Simulation summary

[r²SCAN+rVV10] Tl3InF4 [Pmn21]: electrons per atom (filled shells, In 5p) = 0.8, band centre from the valence band top (filled shells, In 5p) = -3.94 eV, electrons per atom (filled shells, F 2p) = 5.6, band centre from the valence band top (filled shells, F 2p) = -4.68 eV
[DFT-r2SCAN] LaIr2Al2 intermetallic [No. 129]: electrons per atom (filled shells, Al 3p) = 2.0, band centre from the Fermi level (filled shells, Al 3p) = -3.49 eV
[DFT-r2SCAN] Ti2MnCoPt2Ga2 [P-4m2]: electrons per atom (filled shells, Ti 3d) = 2.9, band centre from the Fermi level (filled shells, Ti 3d) = -2.63 eV, electrons per atom (filled shells, Mn 3d) = 5.7, band centre from the Fermi level (filled shells, Mn 3d) = -2.61 eV, electrons per atom (filled shells, Co 3d) = 7.8, band centre from the Fermi level (filled shells, Co 3d) = -2.69 eV
[DFT-r2SCAN] CaY2Cu intermetallic [No. 123]: electrons per atom (filled shells, Y 4d) = 2.2, band centre from the Fermi level (filled shells, Y 4d) = -1.47 eV, electrons per atom (filled shells, Cu 3d) = 9.7, band centre from the Fermi level (filled shells, Cu 3d) = -3.27 eV
[r²SCAN+U+rVV10] Mn4(C2O4)(PO4)2·2H2O [No. 14]: electrons per atom (filled shells, Mn 3d) = 5.2, band centre from the valence band top (filled shells, Mn 3d) = -2.28 eV, electrons per atom (filled shells, H 1s) = 0.4, band centre from the valence band top (filled shells, H 1s) = -8.28 eV, electrons per atom (filled shells, C 2p) = 1.5, band centre from the valence band top (filled shells, C 2p) = -6.82 eV
[DFT-r2SCAN] YBCO-124 (Ba2YCu4O8): electrons per atom (filled shells, Ba 5p) = 5.9, band centre from the Fermi level (filled shells, Ba 5p) = -11.38 eV, electrons per atom (filled shells, Y 4d) = 1.2, band centre from the Fermi level (filled shells, Y 4d) = -3.73 eV, electrons per atom (filled shells, Cu 3d) = 9.2, band centre from the Fermi level (filled shells, Cu 3d) = -2.86 eV
[r²SCAN+rVV10] Cs3Pm2BiS6 (cesium promethium bismuth sulfide) [No. 12]: electrons per atom (filled shells, S 3p) = 4.9, band centre from the valence band top (filled shells, S 3p) = -1.35 eV
[r²SCAN+rVV10] Ba3ScP3 [P21/c]: electrons per atom (filled shells, Ba 5p) = 6.0, band centre from the valence band top (filled shells, Ba 5p) = -12.81 eV, electrons per atom (filled shells, Sc 3d) = 1.8, electrons per atom (filled shells, P 3p) = 4.7, band centre from the valence band top (filled shells, P 3p) = -0.90 eV
[r²SCAN+rVV10] RbKS (rubidium potassium sulfide) [No. 62]: electrons per atom (filled shells, Rb 4p) = 6.0, band centre from the valence band top (filled shells, Rb 4p) = -10.80 eV, electrons per atom (filled shells, K 3p) = 6.0, band centre from the valence band top (filled shells, K 3p) = -13.16 eV, electrons per atom (filled shells, S 3p) = 5.4, band centre from the valence band top (filled shells, S 3p) = -0.36 eV
[r²SCAN+rVV10] BaSr2Te3 (barium strontium telluride) [No. 164]: electrons per atom (filled shells, Ba 5p) = 6.0, band centre from the valence band top (filled shells, Ba 5p) = -12.65 eV, electrons per atom (filled shells, Te 5s) = 1.8, band centre from the valence band top (filled shells, Te 5s) = -9.59 eV, electrons per atom (filled shells, Te 5p) = 5.4, band centre from the valence band top (filled shells, Te 5p) = -1.19 eV
[DFT-r2SCAN] La2Zn5Al3 [P-4m2]: electrons per atom (filled shells, Al 3p) = 2.5, band centre from the Fermi level (filled shells, Al 3p) = -2.80 eV
[r²SCAN+rVV10] RhF5 (rhodium fluoride) [No. 15]: electrons per atom (filled shells, Rh 4d) = 6.4, band centre from the valence band top (filled shells, Rh 4d) = -4.53 eV, electrons per atom (filled shells, F 2p) = 5.4, band centre from the valence band top (filled shells, F 2p) = -3.41 eV
[DFT-r2SCAN] La2AuAl7 intermetallic [No. 99]: electrons per atom (filled shells, Al 3p) = 2.2, band centre from the Fermi level (filled shells, Al 3p) = -3.41 eV
[DFT-r2SCAN] Nb2Pt9Ga intermetallic [No. 123]: electrons per atom (filled shells, Ga 4p) = 2.2, band centre from the Fermi level (filled shells, Ga 4p) = -5.22 eV
[r²SCAN+rVV10] C22H15NOS [P-1]: electrons per atom (filled shells, N 2p) = 3.6, band centre from the valence band top (filled shells, N 2p) = -3.56 eV, electrons per atom (filled shells, S 3p) = 3.8, band centre from the valence band top (filled shells, S 3p) = -4.04 eV
[r²SCAN+rVV10] AmOI [No. 129]: electrons per atom (filled shells, Am 6d) = 1.3, band centre from the Fermi level (filled shells, Am 6d) = -3.85 eV, electrons per atom (filled shells, Am 5f) = 6.3, band centre from the Fermi level (filled shells, Am 5f) = -0.86 eV, electrons per atom (filled shells, O 2p) = 4.7, band centre from the Fermi level (filled shells, O 2p) = -4.01 eV
[r²SCAN+U] LiCoScF6 [P-31c]: electrons per atom (filled shells, Co 3d) = 7.1, band centre from the valence band top (filled shells, Co 3d) = -2.04 eV, electrons per atom (filled shells, Sc 3d) = 1.0, band centre from the valence band top (filled shells, Sc 3d) = -4.28 eV, electrons per atom (filled shells, F 2p) = 5.7, band centre from the valence band top (filled shells, F 2p) = -3.59 eV
[DFT-r2SCAN] Pd5AlP (palladium aluminum phosphide) [No. 123]: electrons per atom (filled shells, Pd 4d) = 9.2, band centre from the Fermi level (filled shells, Pd 4d) = -3.46 eV, electrons per atom (filled shells, Al 3p) = 2.0, band centre from the Fermi level (filled shells, Al 3p) = -4.11 eV, electrons per atom (filled shells, P 3p) = 3.5, band centre from the Fermi level (filled shells, P 3p) = -5.41 eV
[DFT-r2SCAN] Zr2PtN (zirconium platinum nitride) [No. 63]: electrons per atom (filled shells, Zr 4d) = 2.7, band centre from the Fermi level (filled shells, Zr 4d) = -2.89 eV, electrons per atom (filled shells, Pt 5d) = 8.9, band centre from the Fermi level (filled shells, Pt 5d) = -3.45 eV, electrons per atom (filled shells, N 2p) = 4.1, band centre from the Fermi level (filled shells, N 2p) = -4.92 eV
[r²SCAN+rVV10] Cs3CeAc3Te8 [R-3m]: electrons per atom (filled shells, Ac 5f) = 0.4, band centre from the valence band top (filled shells, Ac 5f) = -1.76 eV, electrons per atom (filled shells, Te 5s) = 1.7, band centre from the valence band top (filled shells, Te 5s) = -9.49 eV, electrons per atom (filled shells, Te 5p) = 4.7, band centre from the valence band top (filled shells, Te 5p) = -1.00 eV
[DFT-r2SCAN] Ca3InGa [Cmcm]: electrons per atom (filled shells, Ga 4p) = 2.9, band centre from the Fermi level (filled shells, Ga 4p) = -1.48 eV
[r²SCAN+rVV10] Cs2LiCrS4 (cesium lithium chromium sulfide) [No. 70]: electrons per atom (filled shells, Cs 5p) = 6.0, band centre from the Fermi level (filled shells, Cs 5p) = -8.49 eV, electrons per atom (filled shells, Cr 3d) = 4.9, band centre from the Fermi level (filled shells, Cr 3d) = -3.28 eV, electrons per atom (filled shells, S 3p) = 4.8, band centre from the Fermi level (filled shells, S 3p) = -2.61 eV
[DFT-r2SCAN] CaCdF4 [P4/mmm]: electrons per atom (filled shells, Cd 4d) = 10, band centre from the valence band top (filled shells, Cd 4d) = -4.68 eV, electrons per atom (filled shells, F 2p) = 5.8, band centre from the valence band top (filled shells, F 2p) = -1.58 eV
[DFT-r2SCAN] Sc4CO3 [No. 221]: electrons per atom (filled shells, Sc 3d) = 1.7, band centre from the Fermi level (filled shells, Sc 3d) = -4.13 eV, electrons per atom (filled shells, C 2p) = 3.5, band centre from the Fermi level (filled shells, C 2p) = -3.02 eV, electrons per atom (filled shells, O 2p) = 5.0, band centre from the Fermi level (filled shells, O 2p) = -6.89 eV